First-principles data

formula  symmetry  theory  result
HfVWC2  R3m  PET-OMat-S (machine-learned potential)  G_VRH 129.5 GPa; Hill-averaged Young's modulus 327.4 GPa; elastic stiffness constant C11 416.1 GPa; elastic stiffness constant C12 107.9 GPa; elastic stiffness constant C13 152.6 GPa; elastic stiffness constant C33 424.7 GPa
GaB3P4  P-43m  PET-OMAD-S (machine-learned potential)  volume 13.5 Å3/atom
CdZn2Se2Te  P3m1  Stillinger-Weber (force field)  frequency of the lowest Γ-point optical mode (negative values denote imaginary frequencies) 53.44 1/cm
cubic magnesium germanide  -  DFT (LDA)  volume 20.9 Å3/atom